Relaxed structures from a DFT study of interstitial C near the interface of amorphous Al2O3 on amorphous InGaZn4O7

They can include metastable forms and reference structures, such as a clean host or a free molecule. Learned potentials proposed many of the starting structures, and made any amorphous part.

A periodic cell (Al52CGa11In11O155Zn44, charge -2), relaxed in r2SCAN:
274
Lattice="11 0 0 0 11 0 0 0 25.5228" pbc="T T T"
O 5.388 3.863 0.146
Zn 3.432 4.346 0.082
O 8.545 7.816 0.169
Ga 6.616 0.571 0.348
Zn 0.598 1.405 0.397
Al 10.621 4.639 0.438
Zn 2.22 7.038 0.448
Zn 5.058 8.656 0.373
Zn 10.498 7.926 0.48
O 7.018 9.82 0.512
In 7.528 5.9 0.691
O 3.178 8.89 0.764
Zn 8.742 2.462 1.411
O 2.958 5.616 1.451
O 5.985 7.291 1.451
O 3.935 1.898 1.617
O 6.977 1.456 1.883
O 10.488 1.573 1.985
O 7.707 4.109 2.064
O 0.877 7.652 2.084
In 7.758 8.548 2.119
O 10.786 4.546 2.221
In 5.704 3.248 2.255
Zn 4.45 6.532 2.408
Zn 1.336 5.732 2.636
O 8.688 6.687 2.564
Zn 2.375 8.937 2.663
Zn 10.789 10.911 2.908
Ga 3.088 1.004 3.028
O 9.559 9.407 2.993
O 1.737 10.723 3
Zn 0.349 2.823 3.272
O 4.837 4.896 3.353
Zn 10.491 7.715 3.544
In 8.937 4.879 3.648
O 3.809 7.954 3.622
O 6.976 9.682 3.646
Zn 6.445 0.692 3.742
O 4.492 0.063 3.754
O 2.209 2.481 3.795
O 5.745 2.51 4.3
Zn 5.275 9.036 4.421
O 1.91 5.53 4.499
In 3.363 3.935 4.744
Ga 8.7 10.054 4.657
O 10.166 3.386 4.756
Zn 5.761 5.787 4.835
O 0.96 8.434 4.836
O 10.348 0.17 4.87
O 9.951 6.387 5.049
Zn 2.624 7.343 5.098
O 7.583 5.071 5.295
Zn 1.076 10.358 5.332
O 7.732 0.489 5.363
O 6.383 7.449 5.533
Zn 4.392 0.642 5.616
In 0.333 4.855 5.831
Zn 9.489 1.642 5.912
Ga 8.158 6.908 5.921
O 8.931 8.713 5.905
O 4.723 4.655 6.103
O 2.551 0.333 6.157
In 6.54 3.272 6.16
O 5.052 9.82 6.204
In 10.811 8.014 6.611
O 1.915 3.637 6.67
O 3.335 7.748 6.841
Zn 6.677 10.843 6.889
O 5.456 1.516 7.019
Zn 1.587 1.709 7.005
O 8.262 2.498 7.176
Zn 5.418 8.171 7.212
Zn 3.004 9.672 7.332
O 0.897 9.577 7.421
O 0.621 6.244 7.478
O 10.788 1.526 7.61
O 8.728 6.861 7.752
Zn 4.734 5.136 7.979
O 6.303 4.06 8.23
Zn 2.408 6.839 8.238
O 6.784 9.649 8.409
Zn 4.292 1.232 8.541
Zn 9.766 2.915 8.535
Ga 2.035 3.873 8.537
O 5.633 6.789 8.536
Zn 0.114 10.871 8.62
Zn 7.048 2.361 8.778
Zn 7.35 5.644 8.83
O 2.639 2.166 8.941
Zn 10.289 5.752 8.941
O 3.918 10.348 8.937
In 8.378 8.523 9.099
O 3.184 5.15 9.165
O 0.461 4.035 9.445
O 8.843 4.498 9.376
O 9.573 10.144 9.686
O 5.735 1.417 9.929
O 2.428 7.731 9.895
O 8.622 2.055 10.084
Zn 5.736 10.248 10.055
O 10.486 7.146 10.285
O 1.205 10.981 10.265
O 7.566 7.12 10.432
Zn 5.565 7.304 10.392
In 2.887 9.634 10.668
Ga 8.607 0.374 10.803
In 2.179 1.719 10.986
Ga 8.467 3.692 11.101
Ga 1.13 7.263 11.074
Zn 3.512 5.125 11.197
O 4.801 8.863 11.259
O 7.208 10.385 11.347
Ga 5.463 2.467 11.391
O 6.648 3.898 11.373
Zn 0.443 4.409 11.388
Zn 10.826 9.975 11.381
O 3.777 3.211 11.641
Zn 9.017 6.954 11.717
O 3.504 0.327 11.829
O 9.639 4.944 11.867
O 4.974 6.15 11.946
O 1.743 5.771 12.082
O 1.22 8.816 12.063
O 9.805 0.399 12.194
O 0.748 2.66 12.188
O 9.408 8.628 12.686
Zn 6.498 5.306 12.766
O 8.478 2.636 12.909
Zn 4.737 7.846 12.964
Zn 7.751 9.57 13.002
O 5.664 1.595 13.137
Ga 10.197 1.961 13.124
Al 4.136 0.533 13.429
O 8.007 6.212 13.638
Zn 0.035 8.577 13.687
Zn 9.677 5.282 13.803
Zn 4.289 3.28 13.926
O 3.029 7.518 13.899
Al 2.021 6.059 14.018
Ga 7.117 2.413 14.115
O 6.333 8.299 14.11
Zn 1.571 2.67 14.151
O 3.204 1.664 14.303
O 6.172 4.054 14.323
O 2.718 4.417 14.252
O 0.247 6.664 14.259
O 4.231 9.978 14.341
O 10.554 3.741 14.406
O 0.181 1.248 14.457
O 7.218 10.599 14.613
O 1.251 9.621 14.846
Al 2.868 8.913 14.947
Al 7.556 7.292 14.98
Al 5.79 9.73 15.248
Al 0.367 10.98 15.571
O 7.786 1.858 15.776
O 9.008 7.802 15.872
Al 8.129 0.151 15.978
Al 5.884 4.731 16.044
O 4.348 5.663 16.018
O 1.851 5.989 16.033
O 9.719 10.397 15.986
Al 10.759 3.758 16.119
Al 2.989 4.377 16.139
Al 0.214 6.678 16.074
O 4.591 3.218 16.151
O 6.817 6.335 16.247
O 1.492 3.231 16.271
O 5.307 0.143 16.561
O 10.106 5.404 16.614
O 3.186 8.401 16.597
O 6.329 8.857 16.701
O 7.393 4.122 16.967
Al 9.719 8.927 16.983
O 0.917 0.503 17.08
Al 4.832 1.771 17.122
O 0.33 8.175 17.056
O 9.852 2.83 17.241
Al 3.468 6.442 17.395
Al 1.614 1.976 17.537
Al 7.937 2.505 17.526
Al 8.509 5.371 17.525
O 7.709 10.954 17.713
Al 6.378 7.411 17.801
Al 1.915 8.624 17.82
O 3.071 4.664 17.942
O 3.276 1.521 17.959
Al 6.038 10.21 17.968
O 6.155 2.323 18.232
O 4.988 6.49 18.451
O 7.736 6.555 18.598
O 2.372 7.147 18.612
O 9.441 9.35 18.682
O 1.094 2.912 18.941
O 2.208 9.985 18.857
O 8.763 1.844 19.078
Al 10.175 3.034 19.075
O 9.153 4.543 19.074
O 5.863 8.78 19.053
Al 8.893 0.069 19.224
O 5.06 0.141 19.324
Al 3.292 0.326 19.272
Al 2.498 4.161 19.496
Al 5.792 2.988 19.821
O 6.461 4.622 20.117
O 1.085 5.257 20.08
Al 5.171 5.838 20.082
O 0.635 8.346 20.119
Al 9.896 8.449 20.129
O 10.637 0.222 20.222
O 4.006 3 20.184
Al 8.171 5.517 20.193
Al 1.924 6.942 20.316
Al 1.119 10.094 20.405
Al 4.918 8.526 20.523
O 7.692 10.587 20.476
O 3.527 5.504 20.621
O 9.163 6.975 20.578
Al 6.064 0.169 20.846
O 2.348 0.42 20.769
O 10.472 3.019 20.898
O 3.187 8.271 20.931
O 6.302 1.942 21.143
O 5.797 7.093 21.183
Al 0.522 4.306 21.423
Al 10.608 1.414 21.613
O 5.104 9.876 21.595
O 9.571 9.232 21.673
Al 3.786 2.776 21.961
O 2.166 3.669 22.004
O 8.598 5.265 22.102
O 1.765 6.607 22.135
O 8.973 1.168 22.222
Al 8.361 10.431 22.192
Al 8.994 7.011 22.338
O 0.966 9.97 22.335
Al 3.247 5.424 22.519
Al 2.249 0.32 22.565
O 3.889 1.164 22.661
Al 7.362 1.83 22.661
Al 2.862 8.117 22.723
O 6.691 0.154 22.796
O 4.582 4.152 22.793
O 0.907 1.591 22.901
O 7.627 7.851 23.014
O 10.94 4.552 23.091
O 4.139 6.915 23.117
Al 5.91 7.25 23.09
O 7.205 3.482 23.234
O 10.426 7.413 23.28
Al 10.562 9.258 23.329
Al 4.982 10.505 23.323
Al 8.963 4.155 23.5
O 3.203 9.86 23.477
Al 0.834 6.335 23.724
Al 1.44 3.347 23.802
O 8.918 9.972 23.862
Al 5.862 4.309 24.015
O 2.265 5.111 24.068
O 5.737 8.879 24.072
O 1.911 7.858 24.236
O 6.371 5.954 24.272
Al 7.68 8.9 24.534
O 7.797 1.538 24.605
O 2.942 2.737 24.614
C 8.752 2.367 24.901
O 5.01 0.463 24.959
O 0.247 9.517 25.04
Al 2.061 9.587 25.009
O 9.047 4.895 25.131
O 0.467 3.235 25.318
O 2.133 0.35 25.445
Al 3.578 1.39 25.486
O 0.34 6.164 25.474

A periodic cell (Al52CGa11In11O155Zn44, charge -1, net moment 1 μB), relaxed in r2SCAN:
274
Lattice="11 0 0 0 11 0 0 0 25.5228" pbc="T T T"
Zn 3.483 4.345 0.088
O 8.515 7.764 0.146
O 5.46 3.909 0.169
Ga 6.478 0.525 0.422
Al 10.635 4.578 0.449
Zn 5.014 8.629 0.357
Zn 2.155 7.024 0.45
Zn 10.457 7.865 0.508
O 7.017 9.803 0.525
In 7.533 5.83 0.71
O 3.134 8.945 0.744
O 2.963 5.618 1.428
O 5.962 7.255 1.408
O 3.778 1.814 1.533
Zn 8.647 2.325 1.674
O 6.762 1.418 1.964
O 7.706 4.029 2.136
O 0.878 7.612 2.101
In 7.736 8.511 2.107
O 10.803 4.561 2.237
O 10.326 1.679 2.314
In 5.659 3.252 2.273
Zn 4.439 6.542 2.393
O 8.624 6.627 2.529
Zn 1.36 5.703 2.649
Zn 2.358 8.938 2.639
Zn 10.716 10.949 2.852
Ga 3.027 0.991 3.009
O 9.551 9.378 2.981
O 1.674 10.701 3.038
Zn 0.383 2.838 3.335
O 4.838 4.916 3.344
Zn 10.525 7.745 3.575
O 3.796 7.959 3.605
O 6.959 9.649 3.634
In 8.969 4.869 3.666
O 4.417 0.047 3.764
Zn 6.34 0.666 3.789
O 2.23 2.472 3.85
O 5.563 2.535 4.348
Zn 5.269 9.013 4.425
O 1.965 5.516 4.501
Ga 8.672 10.056 4.638
In 3.426 3.894 4.756
Zn 5.773 5.789 4.827
O 10.31 0.125 4.92
O 10.208 3.448 4.851
O 0.972 8.427 4.869
O 9.959 6.4 5.028
Zn 2.644 7.343 5.1
Zn 1.088 10.375 5.219
O 7.678 0.502 5.316
O 7.588 5.064 5.301
O 6.376 7.443 5.543
Zn 4.337 0.617 5.635
In 0.386 4.903 5.829
Zn 9.492 1.628 5.918
Ga 8.152 6.912 5.924
O 8.912 8.709 5.883
O 4.723 4.694 6.117
O 2.5 0.307 6.179
In 6.513 3.272 6.176
O 5.059 9.82 6.19
In 10.786 8.046 6.625
O 1.913 3.641 6.684
O 3.33 7.754 6.848
Zn 6.662 10.861 6.88
O 5.419 1.518 7.017
Zn 1.57 1.712 7.012
O 8.236 2.468 7.168
Zn 5.402 8.194 7.223
Zn 2.928 9.659 7.369
O 0.613 6.259 7.468
O 0.879 9.535 7.509
O 10.776 1.537 7.627
O 8.748 6.89 7.751
Zn 4.742 5.16 7.994
O 6.306 4.07 8.231
Zn 2.398 6.849 8.245
O 6.78 9.674 8.406
Zn 9.749 2.913 8.541
Ga 2.042 3.873 8.548
O 5.647 6.809 8.538
Zn 4.28 1.224 8.555
Zn 0.109 10.884 8.639
Zn 7.041 2.369 8.791
Zn 7.356 5.657 8.839
O 2.626 2.161 8.938
O 3.905 10.34 8.932
Zn 10.292 5.764 8.952
In 8.361 8.545 9.114
O 3.184 5.16 9.159
O 0.462 4.06 9.438
O 8.847 4.501 9.364
O 9.564 10.156 9.691
O 5.728 1.425 9.931
O 2.443 7.727 9.905
O 8.613 2.066 10.089
Zn 5.729 10.261 10.062
O 10.492 7.159 10.285
O 1.201 10.993 10.281
O 7.57 7.122 10.428
Zn 5.564 7.316 10.396
In 2.883 9.639 10.677
Ga 8.603 0.386 10.811
In 2.183 1.726 10.996
Ga 8.468 3.704 11.108
Ga 1.133 7.273 11.078
Zn 3.512 5.142 11.204
O 4.803 8.874 11.258
O 7.211 10.382 11.342
Ga 5.457 2.487 11.39
O 6.647 3.916 11.363
Zn 0.445 4.425 11.387
Zn 10.819 9.983 11.396
O 3.767 3.224 11.613
Zn 9.021 6.968 11.72
O 3.523 0.339 11.816
O 9.641 4.961 11.862
O 4.977 6.165 11.947
O 1.746 5.783 12.086
O 1.226 8.826 12.062
O 9.801 0.414 12.2
O 0.744 2.677 12.175
O 9.418 8.645 12.677
Zn 6.503 5.322 12.766
O 8.485 2.661 12.909
Zn 4.744 7.864 12.97
Zn 7.756 9.585 13.007
O 5.667 1.62 13.132
Ga 10.202 1.978 13.122
Al 4.142 0.551 13.421
O 8.019 6.232 13.63
Zn 0.039 8.582 13.691
Zn 9.693 5.307 13.805
O 3.042 7.538 13.911
Zn 4.302 3.288 13.954
Al 2.038 6.079 14.025
Ga 7.123 2.43 14.116
Zn 1.574 2.707 14.147
O 6.345 8.321 14.103
O 3.199 1.683 14.28
O 6.178 4.073 14.32
O 2.731 4.437 14.26
O 0.27 6.68 14.279
O 4.236 10.001 14.336
O 10.576 3.771 14.403
O 0.193 1.28 14.454
O 7.219 10.627 14.607
O 1.253 9.64 14.825
Al 7.57 7.317 14.971
Al 2.872 8.941 14.952
Al 5.791 9.757 15.244
Al 0.383 0.002 15.553
O 7.793 1.88 15.775
O 9.023 7.833 15.857
Al 8.133 0.174 15.973
Al 5.896 4.751 16.04
O 4.364 5.681 16.024
O 9.729 10.434 15.964
Al 10.774 3.78 16.12
O 1.881 6.011 16.057
Al 0.247 6.702 16.098
O 4.597 3.228 16.151
Al 3.008 4.387 16.152
O 6.846 6.355 16.245
O 1.506 3.244 16.282
O 5.308 0.171 16.566
O 10.119 5.431 16.614
O 3.189 8.454 16.608
O 6.324 8.883 16.691
O 7.396 4.138 16.951
Al 9.747 8.962 16.95
O 0.961 0.483 17.067
Al 4.837 1.792 17.144
O 0.356 8.212 17.069
O 9.866 2.842 17.231
Al 3.457 6.47 17.386
Al 1.627 1.97 17.536
Al 7.946 2.53 17.526
Al 8.499 5.403 17.496
O 7.713 10.972 17.71
Al 6.372 7.446 17.79
Al 1.945 8.701 17.858
O 3.288 1.551 17.997
O 3.099 4.674 17.952
Al 6.037 10.243 17.967
O 6.171 2.34 18.243
O 4.978 6.538 18.449
O 7.72 6.58 18.59
O 2.371 7.181 18.607
O 9.475 9.391 18.646
O 1.102 2.901 18.947
O 2.261 10.047 18.934
O 9.134 4.552 19.047
O 5.897 8.813 19.046
O 8.785 1.853 19.074
Al 10.178 3.06 19.059
Al 8.9 0.081 19.208
O 5.084 0.185 19.358
Al 3.312 0.418 19.38
Al 2.522 4.144 19.491
Al 5.815 2.979 19.846
Al 9.988 8.471 20.042
O 6.462 4.621 20.087
O 1.122 5.251 20.062
Al 8.17 5.584 20.136
Al 5.183 5.836 20.055
O 10.644 0.205 20.238
O 4.02 2.922 20.221
O 0.713 8.403 20.16
Al 1.956 6.944 20.31
O 9.338 6.947 20.437
Al 4.959 8.524 20.506
Al 1.161 10.143 20.477
O 7.731 10.607 20.488
O 3.566 5.44 20.624
Al 6.101 0.181 20.865
O 2.342 0.462 20.901
O 10.467 3.036 20.89
O 3.252 8.209 20.934
O 6.363 1.962 21.188
O 5.828 7.082 21.157
Al 0.535 4.32 21.404
Al 10.62 1.422 21.582
O 9.536 9.119 21.639
O 5.164 9.862 21.584
Al 3.808 2.717 22.001
O 2.176 3.66 22.033
O 8.419 5.5 22.024
O 1.802 6.575 22.12
Al 9.018 7.255 22.165
Al 8.374 10.377 22.195
O 9.035 1.12 22.277
O 0.889 10.051 22.429
Al 3.282 5.36 22.511
O 3.915 1.121 22.728
Al 7.45 1.791 22.679
Al 2.948 8.021 22.72
O 6.716 0.147 22.818
Al 2.229 0.313 22.781
O 4.668 4.082 22.806
O 7.613 7.948 22.945
O 0.822 1.672 22.955
O 10.823 4.675 23.004
O 4.202 6.812 23.134
Al 5.965 7.206 23.057
O 10.411 7.408 23.261
Al 4.987 10.45 23.311
O 7.457 3.409 23.361
Al 8.931 4.546 23.386
Al 10.571 9.226 23.391
O 3.262 9.715 23.398
Al 0.813 6.33 23.693
Al 1.508 3.384 23.834
O 8.95 9.925 23.857
Al 5.97 4.25 24.015
O 2.246 5.104 24.057
O 5.741 8.825 24.088
O 6.525 5.892 24.195
O 1.921 7.805 24.211
Al 7.664 8.891 24.536
O 3.016 2.78 24.579
O 7.863 1.28 24.749
O 2.055 0.341 24.863
Zn 10.891 1.315 24.861
Al 2.053 9.529 24.917
O 4.932 0.37 24.979
O 9.043 4.725 25.148
O 0.244 9.432 25.095
O 0.452 3.218 25.25
Al 3.456 1.323 25.388
C 8.944 1.546 25.383
O 0.303 6.13 25.451

A periodic cell (Al52CGa11In11O155Zn44, charge +2), relaxed in r2SCAN:
274
Lattice="11 0 0 0 11 0 0 0 25.5228" pbc="T T T"
Al 3.709 1.434 0.023
Zn 0.595 1.284 0.316
Al 10.809 4.542 0.307
O 8.688 7.764 0.31
Zn 2.251 7.078 0.4
Zn 5.133 8.693 0.442
Ga 6.674 0.482 0.543
O 5.455 4.248 0.458
Zn 10.612 7.961 0.616
O 7.04 9.71 0.577
O 3.24 8.903 0.769
In 7.995 5.743 0.908
O 3.02 5.679 1.406
Zn 8.675 2.223 1.537
O 6.002 7.358 1.552
O 4.042 1.962 1.671
O 10.48 1.54 1.892
O 6.874 1.357 2.139
O 10.944 4.467 2.094
O 0.917 7.633 2.125
O 7.894 3.885 2.244
In 7.748 8.458 2.207
Zn 4.498 6.54 2.427
In 5.78 3.217 2.469
Zn 1.407 5.704 2.599
O 8.763 6.579 2.702
Zn 2.43 8.957 2.675
O 1.749 10.748 2.859
Zn 10.813 10.87 2.887
Ga 3.11 1.006 3.019
O 9.574 9.361 2.982
Zn 0.395 2.805 3.184
O 4.879 4.91 3.407
Zn 10.529 7.702 3.632
O 3.798 7.937 3.658
O 6.98 9.62 3.71
O 4.438 0.026 3.811
O 2.231 2.473 3.791
In 8.988 4.784 3.826
Zn 6.36 0.614 3.905
O 5.556 2.506 4.465
O 1.976 5.489 4.471
Zn 5.28 8.965 4.478
Ga 8.688 10.029 4.643
O 10.326 0.164 4.833
O 10.292 3.354 4.759
In 3.426 3.872 4.757
Zn 5.737 5.788 4.925
O 0.938 8.389 4.909
O 10.009 6.28 5.118
Zn 2.622 7.331 5.119
O 7.722 0.45 5.405
O 7.572 5.051 5.381
Zn 0.962 10.297 5.462
O 6.377 7.428 5.607
Zn 4.328 0.565 5.695
In 0.446 4.832 5.815
O 8.978 8.623 5.786
Zn 9.476 1.578 5.96
Ga 8.139 6.894 5.987
O 2.487 0.261 6.202
O 4.68 4.663 6.164
O 5.063 9.788 6.228
In 6.483 3.256 6.26
O 1.921 3.588 6.681
In 10.763 7.915 6.697
O 3.314 7.734 6.864
Zn 6.666 10.812 6.941
O 5.433 1.466 7.062
Zn 1.593 1.664 7.073
O 8.253 2.49 7.174
Zn 5.419 8.188 7.295
O 0.807 9.528 7.449
Zn 2.935 9.617 7.406
O 0.647 6.152 7.494
O 10.769 1.495 7.604
O 8.822 6.944 7.775
Zn 4.721 5.119 8.046
O 6.277 4.027 8.282
Zn 2.418 6.809 8.262
O 6.784 9.583 8.426
Zn 4.285 1.193 8.595
Zn 9.764 2.877 8.562
Ga 2.025 3.852 8.553
O 5.64 6.761 8.562
Zn 0.093 10.857 8.659
Zn 7.054 2.336 8.82
O 2.624 2.14 8.927
Zn 7.324 5.622 8.918
Zn 10.279 5.725 8.985
O 3.899 10.311 8.954
O 3.153 5.134 9.182
In 8.38 8.524 9.239
O 8.829 4.476 9.348
O 0.433 3.993 9.426
O 9.569 10.159 9.707
O 5.738 1.38 9.95
O 2.381 7.752 9.877
O 8.617 2.04 10.081
Zn 5.722 10.221 10.078
O 10.443 7.174 10.258
O 1.206 10.982 10.268
Zn 5.539 7.289 10.416
O 7.545 7.06 10.459
In 2.877 9.619 10.713
Ga 8.598 0.376 10.839
In 2.176 1.707 10.997
Ga 8.455 3.679 11.107
Ga 1.087 7.282 11.06
Zn 3.48 5.116 11.238
O 6.631 3.91 11.335
O 4.793 8.848 11.275
O 7.239 10.295 11.307
Ga 5.45 2.474 11.382
Zn 0.438 4.391 11.385
Zn 10.833 10.022 11.43
O 3.754 3.196 11.609
O 3.5 0.325 11.839
O 9.637 4.942 11.832
Zn 9.005 6.933 11.756
O 4.951 6.136 11.947
O 1.708 5.777 12.037
O 1.203 8.822 12.063
O 9.788 0.418 12.227
O 0.761 2.663 12.183
O 9.392 8.624 12.673
Zn 6.485 5.307 12.751
O 8.464 2.636 12.851
Zn 4.737 7.823 12.989
Zn 7.744 9.56 13.017
O 5.665 1.608 13.109
Ga 10.2 1.998 13.148
Al 4.161 0.516 13.43
O 8.005 6.196 13.619
Zn 0.008 8.565 13.687
Zn 9.671 5.256 13.78
Zn 4.294 3.286 13.931
O 2.999 7.51 13.854
Al 1.984 6.062 13.984
Ga 7.115 2.437 14.07
Zn 1.618 2.63 14.149
O 2.706 4.422 14.203
O 0.205 6.637 14.202
O 6.321 8.245 14.157
O 6.18 4.072 14.314
O 4.235 9.945 14.314
O 0.241 1.22 14.408
O 3.263 1.635 14.363
O 10.484 3.678 14.371
O 7.171 10.585 14.587
Al 2.857 8.898 14.907
O 1.232 9.588 14.852
Al 7.594 7.269 14.974
Al 5.777 9.687 15.259
Al 0.345 10.962 15.538
O 7.774 1.867 15.71
O 9.084 7.766 15.821
Al 8.11 0.16 15.922
O 9.684 10.384 15.915
Al 5.873 4.734 16.035
O 4.375 5.718 15.974
O 1.814 6.012 15.97
Al 0.145 6.684 16.025
O 4.543 3.263 16.102
Al 10.712 3.735 16.084
Al 2.958 4.438 16.085
O 1.464 3.246 16.227
O 6.943 6.315 16.316
O 5.267 0.083 16.541
O 10.057 5.379 16.559
O 3.205 8.393 16.561
O 6.423 8.891 16.728
Al 4.729 1.727 16.937
Al 9.718 8.939 16.935
O 7.322 4.091 17.022
O 0.822 0.484 17.075
O 0.313 8.164 17.056
O 9.815 2.795 17.205
Al 3.495 6.518 17.342
Al 8.436 5.398 17.446
Al 1.55 1.959 17.464
Al 7.91 2.455 17.488
O 7.719 0.062 17.688
Al 6.43 7.489 17.838
Al 1.909 8.638 17.761
O 3.22 1.48 17.857
O 3.074 4.736 17.874
Al 6.064 10.283 17.987
O 6.052 2.242 18.076
O 5.02 6.571 18.411
O 2.392 7.193 18.59
O 9.369 9.333 18.639
O 7.794 6.625 18.661
O 2.158 9.994 18.813
O 1.033 2.924 18.86
Al 10.139 3.046 19.047
O 9.14 4.561 19.023
O 8.732 1.901 19.091
O 5.944 8.858 19.091
Al 8.897 0.124 19.211
Al 3.252 0.328 19.214
Al 2.379 4.16 19.337
O 5.021 0.187 19.395
Al 5.499 3.017 19.503
O 3.772 3.03 19.989
O 1.091 5.266 20.033
Al 9.864 8.315 19.992
O 6.25 4.581 20.07
Al 8.23 5.583 20.112
Al 5.113 5.969 20.051
O 0.601 8.352 20.138
O 10.589 0.191 20.243
Al 1.971 6.957 20.286
Al 1.085 10.082 20.358
O 7.685 10.91 20.518
O 3.489 5.647 20.585
Al 4.995 8.687 20.573
O 2.313 0.405 20.735
O 9.395 6.768 20.729
Al 6.055 0.442 20.914
O 10.521 2.986 20.927
O 3.243 8.419 20.935
O 6.027 2.253 21.049
O 5.827 7.168 21.202
Al 0.529 4.349 21.388
O 9.156 9.065 21.449
Al 10.768 1.376 21.641
O 5.331 9.988 21.682
Al 3.873 2.772 21.778
Al 6.539 3.838 21.912
O 7.94 5.061 21.85
O 2.21 3.716 22.01
O 1.769 6.69 22.107
Al 8.368 10.497 22.137
Al 9.037 7.498 22.303
O 4.809 4.175 22.411
Al 3.292 5.432 22.437
O 0.881 10.046 22.371
Al 2.357 0.306 22.519
O 9.33 0.991 22.588
O 3.969 1.188 22.567
Al 2.858 8.165 22.696
O 10.683 4.92 22.845
O 1.108 1.609 22.901
O 6.85 0.359 22.951
O 4.103 6.953 23.079
Al 5.85 7.214 23.105
O 7.658 3.189 23.223
Al 8.954 4.476 23.275
O 7.648 7.354 23.346
O 10.46 7.619 23.313
Al 5.109 10.568 23.383
O 3.265 9.908 23.461
Al 8.005 1.548 23.632
Al 0.799 6.411 23.644
Al 10.684 9.381 23.572
Al 1.728 3.198 23.767
O 8.889 9.761 23.78
O 2.259 5.098 23.987
O 5.84 8.845 24.058
O 1.89 7.963 24.227
O 5.711 5.744 24.414
O 3.242 2.809 24.61
Al 7.712 8.741 24.645
O 5.1 0.438 25.045
O 9.196 4.606 25.05
Al 2.178 9.665 25.043
O 0.551 3.121 25.11
O 0.328 9.687 25.215
O 8.105 1.412 25.344
O 2.263 0.427 25.447
C 6.188 5.162 25.419
O 0.364 6.165 25.407
Zn 3.506 4.517 25.468
